crystal & space group & case & functional & remark & ΔE$_{sub}$ [eV] \\
\hline
Zn$_{2}$CdSeTe$_{2}$ & Cm, no. 8 & P$_\text{Te}$ center (next to 2 Cd and 2 Zn), substitution level 1/12 & MACE-MPA-0 (machine-learned potential) & - & 0.74 \\
AlGa$_{3}$As$_{2}$Sb$_{2}$ & Pm, no. 6 & In$_\text{Ga}$ center (site 3 of 3), substitution level 1/12 & LDA & doubtful: it includes the strain energy of another functional's geometry & 0.44 \\